Computed values

Crystal; Space group; Functional; Remark; Result
BiSb3Se6; Pmc21; r²SCAN+rVV10; -; enthalpy of formation -0.32 eV atom⁻¹
Al2TeSe2; Cmc21; r²SCAN+rVV10; -; volume per atom 27.3 Å^3/atom
SiC: 4H-SiC with 2 Al and 1 C added, and 3 Si removed, in charge state −2, structure 25cf6b; -; r²SCAN; -; E − E_start -0.43 eV
CsNi2S4; R-3m; PBE; -; "calculated density 3.84 g/cm3; energy above the lowest-energy combination of other phases 91 meV/atom; cohesive energy per atom 3.69 eV atom⁻¹; DOS at the Fermi level 0.71 per eV per atom"
lithium tetrafluoronickelate(II); Cmmm; r²SCAN; -; volume per atom 10.1 Å^3/atom
PdReZr2; Fm-3m; r²SCAN+rVV10; -; "calculated density 10.99 g/cm3; energy above the lowest-energy combination of other phases 60 meV/atom; cohesive energy per atom 6.57 eV atom⁻¹; DOS at the Fermi level 0.71 per eV per atom"
ZrMgTeO6; P321; r²SCAN; -; electronic contribution to the dielectric constant from r2SCAN 3.90
NV⁻ center in 3C-SiC with three Sn atoms at back sites under (−2, +1.5, −2)% strain; -; VASP (PBE); -; "zero-field splitting parameter D 1548 MHz; Fermi contact interaction for carbon-13 at C1 67.2 MHz; b(¹³C) at C1 21.7 MHz"
GaBiRbF7; P-1; r²SCAN; -; "calculated density 5.27 g/cm3; energy above the lowest-energy combination of other phases 34 meV/atom; cohesive energy per atom 4.03 eV atom⁻¹"
RuDySi; Pnma; r²SCAN; -; "calculated density 9.12 g/cm3; energy above the lowest-energy combination of other phases 7 meV/atom; DOS at the Fermi level 0.75 per eV per atom"
HO–Si–NH–Si(O)–NH2 dimer configuration (strain = −1%); -; r²SCAN ΔSCF with a full core hole; -; "O 1s CLS -0.20 eV; N 1s CLS 0.08 eV; Si 2p XPS shift of the left-hand atom 1.34 eV; Si 2p chemical shift for the right-hand atom 1.70 eV"
C-face 3C-SiC(111) with 1/3 ML each of CN, F and P under −1.5% strain; -; VASP (PBE); counted from the hydrogen-terminated face; additional surface stress -4.53 N/m